Computed values

According to ωB97M-V//r2SCAN+rVV10, the reaction O-H* + Ru(tmm)(CO)3 → O-Ru(CO)3(tmm·H)* (Ru(tmm)(CO)3 = tricarbonyl(trimethylenemethane)ruthenium) at a full inhibitor layer of aniline (bound by aniline → C6H6N* + H*; 1.4 per nm²), less one molecule per cell, on dried amorphous SiO2 surface exposing strained Si sites (free OH density 1.4 nm⁻²) (surface cell area 1.45 nm²) (remark: not checked against measurements; one patch of a glass that a learned potential made; the slab has a lower form) has an E_TS − E(separated reactants) of 0.58 eV, a transition-state energy relative to the adsorbed state of 1.30 eV, a change in transition-state energy due to the inhibitor (inhibited − uninhibited, most favorable site on each) of 0.20 eV and a reaction energy from the separated reactants to the adsorbed products of -0.99 eV.
At the PBE0-D3(BJ) on r2SCAN+rVV10 geometries level, the reaction Al-O + H2S → Al-SH + H-O of one molecule with one Al-O bond in non-crystalline Al2O3 (one typical bond, r = 1.82 Å, θ(Al–O–Al) = 118°/132° to it, nearest neighbors of attacked Al: 5 O, of leaving O: 3 Al) (remark: barely checked against measurements; a learned potential made the glass; other bonds change too; probably about 0.2 eV too low, to judge by coupled cluster on molecules; the search is unsure in glasses with a metal; the attacked bond doesn't fully break; includes a lasting rearrangement of the glass) shows a transition-state energy relative to the gas-phase molecule and pristine glass of 4.06 eV.
According to rev-vdW-DF2//r2SCAN+rVV10, the reaction HfCp(NMe2)3 → C11H22HfN3* + H* (by C-H scission; HfCp(NMe2)3 = (cyclopentadienyl)tris(dimethylamido)hafnium) at a full inhibitor layer of ethanol (bound by EtOH → C2H5O* + ½ H2; 6.7 per nm²) on clean W(110) (surface cell area 1.48 nm²) (remark: not checked against measurements; an unconfirmed saddle) has an E_TS − E(separated reactants) of 1.92 eV, a transition-state energy relative to the adsorbed state of 2.59 eV and a change in transition-state energy due to the inhibitor (inhibited − uninhibited, most favorable site on each) of 4.59 eV.
At the r2SCAN+rVV10 level, the reaction [C2H3O2]* + Ru(EtCp)2 → EtCp* + [C2H3O2]Ru(EtCp)* (Ru(EtCp)2 = bis(ethylcyclopentadienyl)ruthenium) at a full inhibitor layer of acetic acid (bound by AcOH → C2H3O2* + ½ H2; 6.7 per nm²) on clean Cu(111) (surface cell area 1.48 nm²) (remark: not checked against measurements; a surface atom is drawn up, over an unknown barrier; from a constrained structure, not a true saddle) shows an E_TS − E(separated reactants) of 4.16 eV and a transition-state energy relative to the adsorbed state of 4.67 eV.
At the optB88-vdW//r2SCAN+rVV10 level, the reaction [C4H7O]* + Ru(EtCp)2 → EtCp* + [C4H7O]Ru(EtCp)* (Ru(EtCp)2 = bis(ethylcyclopentadienyl)ruthenium) at a full inhibitor layer of butanal (bound by butanal → C4H7O* + ½ H2; 5.6 per nm²), less one molecule per cell, on bare (100) face of TiN (surface cell area 1.78 nm²) (remark: not checked against measurements; from a constrained structure, not a true saddle) shows an E_TS − E(separated reactants) of 3.54 eV and a transition-state energy relative to the adsorbed state of 4.38 eV.
At the optB88-vdW//r2SCAN+rVV10 level, the reaction Mo(CO)6 → Mo(CO)5* + CO at a full inhibitor layer of acetic acid (bound by AcOH + NH2* → C2H3O2* + NH3; 4.3 per nm²) on a-Si3N4 with 4.3 NH2/nm² and 4.3 NH/nm² (surface cell area 1.16 nm²) (remark: not checked against measurements; its edge-sharing tetrahedra may be unusually reactive; one patch of a glass that a learned potential made; the slab has a lower form) shows an E_TS − E(separated reactants) of 1.15 eV, a transition-state energy relative to the adsorbed state of 1.93 eV, a change in transition-state energy due to the inhibitor (inhibited − uninhibited, most favorable site on each) of 0.73 eV, a reaction energy from the separated reactants to the adsorbed products of 0.55 eV and an energy of the separated products relative to the separated reactants of 0.77 eV.
According to PBE0-D3(BJ) on r2SCAN+rVV10 geometries, the reaction Ti-O + H2O → Ti-OH + H-O of one molecule with one Ti-O bond in amorphous SrTiO3 (at one 1.96 Å bond picked for a low product, with the attacked Ti bonded to 5 O, and the leaving O to 2 Ti and 1 Sr at angles of 103° and 121° to the bond) (remark: barely checked against measurements; a learned potential made the glass; other bonds change too; probably about 0.2 eV too low, to judge by coupled cluster on molecules; the search is unsure in glasses with a metal; the attacked bond doesn't fully break) has a transition-state energy relative to the gas-phase molecule and pristine glass of 0.45 eV and an activation barrier ΔE‡ referenced to the molecule's most stable precursor state at the bond of 0.47 eV.
At the r2SCAN+rVV10 level, the reaction CH3(g) + H* → CH4(g) (abstraction by a radical) at a surface N adatom on 2×2-reconstructed GaN(0001) surface with N adatoms and H coverage (1.05 nm² supercell) (remark: this method missed its lab check on barriers; a higher saddle may lie on the way; the barrier may be largely the molecule's release from another site) shows a saddle-point energy relative to the separated reactants of 0.36 eV and a barrier for the back reaction of the adsorbed products of 0.28 eV.